Simulation summary

Ba4BiAsO (space group Cmcm) | r2SCAN shifted to the HSE06 gap+SOC | calculated onset–gap separation (E_onset − E_gap): 0.15 eV | direct absorption onset at α = 10 μm⁻¹: 1.86 eV | direct-transition absorption coefficient α(589 nm): 18 per μm | maximum theoretical PV efficiency for a 0.5-micrometer-thick absorber (direct absorption only): 22.9 %